DFT results

| formula | system | theory | remark | slab energy in excess of the bulk crystal and free HCl at 0 K, divided by the total area of both surfaces [J/m2] | ΔE vs. bulk m-phase (P21/c) and free HCl at 0 K [meV per cation] |
|---|---|---|---|---|---|
| free-standing (101) slab of polar orthorhombic (Pca21) Hf0.5Zr0.5O2 with 8 cation layers | [001] polar axis, Hf and Zr on alternating atomic planes, HCl adsorbed on both surfaces at 1 per 37 Å² each | LDA on r2SCAN+rVV10 geometries | not checked against measurements; includes the effect of the field from its faces' net charge; it may have no barrier to the lower form; only metastable | 0.835 | 283.1 |